Computed values

Q: What does DFT-PBEsol give for CoRuNi2Si2 (space group Pmn21)?
A: The alloy formation enthalpy from the Pnma parent compounds CoNiSi and RuNiSi is 25.32 meV atom⁻¹, the νH is 0.340, the isotropic aggregate VP is 6.387 km/s, the aggregate shear-wave velocity VS is 3.145 km/s and the Debye temperature derived from elastic moduli is 469.6 K.